First-principles data

Within HSE06 on r2SCAN geometries, an O atom (bonded to 1 In, 1 Ga and 2 Zn at 1.86 to 2.19 Å) in InGaZnO4 with an amorphous structure (defect-free, quenched sample 2) (remark: such values missed their lab check; a learned potential made the glass) is found to have a ¹⁷O NMR quadrupolar coupling parameter C_Q of 4.99 MHz.